Calculated properties

Task: estimate the binary-encounter-Bethe (BEB) theory on G0W0 levels//ωB97X-D3(BJ) result for gaseous dmp (name: 3-dimethylaminopropyl radical) (remark: not checked against measurements).
Answer: electron-impact ionization rate coefficient (Maxwellian electrons, kT = 2 eV) 5.4e-16 m³/s, electron-impact ionization rate coefficient (Maxwellian electrons, kT = 3 eV) 3.8e-15 m³/s, electron-impact ionization rate coefficient (Maxwellian electrons, kT = 5 eV) 2.3e-14 m³/s and electron-impact ionization rate coefficient (Maxwellian electrons, kT = 10 eV) 1.2e-13 m³/s

Q: What does DFT-HSE06 give for H interstitial in an amorphous In-Ge mixed oxide (In:Ge = 5:1 by moles of metal) (N = 155 atoms, sample 3) (remark: a learned potential made the glass; not checked against measurements; the RPA puts such levels lower in energy)?
A: The transition level below conduction band (+1/-1, between each charge's most stable site, counting only the hydride at -1) is -1.12 eV and the transition level below conduction band (+1/-1, between each charge's most stable site) is -0.71 eV.

Q: What does r²SCAN+rVV10 give for La-doped wurtzite Zn$_{0.67}$Mg$_{0.33}$O with La on 4.17% of cation sites and charge-compensating vacancies on 2.08% of cation sites (σ = 0, monodomain, single SQS configuration, Zn$_{29}$Mg$_{16}$La$_2$O$_{48}$) (remark: not checked against measurements)?
A: The elastic constant C11 is 171 GPa, the elastic constant C12 is 100 GPa, the elastic constant C13 is 93 GPa, the elastic constant C33 is 165 GPa and the elastic constant C44 is 38 GPa.

Task: estimate the HISS result for an O dangling bond (backed by one Ge) with added H near the interface of GeO2 on Ge(111) (5.3 Å into the amorphous GeO2 from interface 2) (remark: one site in one model; a lower structure may be missing; not checked against measurements).
Answer: binding energy (positive if bound) relative to a free H atom (charge 0 before and after) 5.45 eV, binding energy (positive if bound) relative to a free H atom (Fermi level at the VBM of Ge) 5.20 eV, binding energy (positive if bound) relative to a free H atom (Fermi level at mid-gap of Ge) 4.73 eV and binding energy (positive if bound) relative to a free H atom (Fermi level at the CBM of Ge) 4.27 eV

Q: What does PBEsol on r²SCAN geometries give for dissolved Si in Nb4N3 (I4/mmm) (rich limits set by the pure elements or spontaneous vacancies, ignoring other compounds) (remark: not checked against measurements)?
A: The equilibrium activation energy of diffusion as an interstitial, from its most stable site (Nb-rich) is 3.77 eV and the equilibrium activation energy of diffusion as an interstitial, from its most stable site (N-rich) is 5.67 eV.

Task: estimate the DFT-HSE06 result for a Si–Si defect pair (Si$_{C}$–Si$_{C}$) in 4H-silicon carbide (P6$_3$mc) (4H polytype, charge +1, spin 1/2, on the hexagonal site of C and the hexagonal site of C, about Cs symmetry, nucleus: Si with 2 C at 1.81 Å and 2 Si at 2.17 Å, 2.17 Å from the atom with the most spin) (remark: the isotropic part lacks core polarization).
Answer: isotropic ²⁹Si hyperfine coupling a -23.9 MHz and axial ²⁹Si hyperfine coupling b (A∥ = a + 2b) -24.3 MHz

Q: What does rev-vdW-DF2 give for an ordered monolayer of the thiol C12H26S (R-SH → RS* + ½ H2, R = dodecyl) on bare NiAl(110) surface (remark: this kind of calculation missed its lab check)?
A: The packing density with the lowest energy per molecule (out of 3.46 and 4.33) is 3.46 molecules/nm².

Q: What does LC-ωPBE-D3(BJ)/SMD//B3LYP-D4 give for the aqueous cleavage of the Ti-N bond of Ti(OH)3-NHTi(OH)3 (a cluster model of the oxidised surface of a nitride of Ti) by H2PO4⁻ (3 further explicit waters, etchant at 1 mol/L, an alternative to the lowest path found, a path on which the metal first binds the new group) (remark: this method missed its lab check; the metal has fewer neighbors than in many solids, so may react far more easily than its film; the metal may hold too few waters; ωB97M-V's barriers on metals are below measured ones; forms with a further bridge, which can be much lower, were left out)?
A: The Gibbs energy barrier at 25 °C (largest rise from the reactants or any minimum reached first) is 51.0 kJ/mol.

Q: What does PBE0-D3(BJ)/SMD//B3LYP-D4 give for peroxyacetic acid/HF oxidation of the Ge-H bond in the SiGe cluster model GeH(SiH$_3$)$_2$-H, in water (3 extra waters included explicitly, relative to the preassociated etchant at 1 M, single-step oxidation path) (remark: this method missed its lab check; B3LYP-D4 and ωB97M-V disagree, so the saddle may be misplaced; ωB97M-V's barriers for Ge and SiGe are far above those from measured etch rates)?
A: The Gibbs energy barrier at 25 °C (largest rise from the reactants or any minimum reached first) is 97.7 kJ/mol and the log10 of the Eyring rate per bond in s⁻¹ (25 °C, 1 mol/L of preassociated etchant) is -4.3.

Task: estimate the ωB97X-D3(BJ) result for gaseous SbCl3(OMe2)⁺ (doublet, cation of: trichloro(dimethyl ether)antimony).
Answer: highest Hirshfeld spin population on one Cl atom 0.29 and Hirshfeld spin population on the dimethyl ether ligand 0.16

Task: estimate the DD-PBE0 on HSE06 geometries result for a C–Zn defect pair (C$_{N}$–Zn$_{Al}$) in aluminum nitride (AlN) (charge -1, spin 1/2, about C3v symmetry, nucleus: N with 3 Al at 1.85 to 1.86 Å and 1 Zn at 2.00 Å, 3.3 Å from the atom with the most spin, mean of 3 alike).
Answer: isotropic ¹⁴N hyperfine coupling a 4.67 MHz, axial ¹⁴N hyperfine coupling b (A∥ = a + 2b) 2.31 MHz, quadrupole coupling eQVzz/h of ¹⁴N 0.60 MHz and net spin on the atom (in its Voronoi cell) 0.042 electrons

Q: What does DFT-HSE06 give for a Be–O defect pair (Be$_{C}$–O$_{C}$) in carbon (C) (Fd$\bar{3}$m) (charge -1, spin 1/2, about Cs symmetry, nucleus: C with 4 C at 1.54 to 1.55 Å, 2.52 Å from the atom with the most spin, mean of 2 alike)?
A: The principal ¹³C hyperfine value (smallest in size) is 10.1 MHz, the principal ¹³C hyperfine value (middle in size) is 10.7 MHz, the principal ¹³C hyperfine value (largest in size) is 14.6 MHz and the core-polarization part of the isotropic ¹³C hyperfine coupling is -0.94 MHz.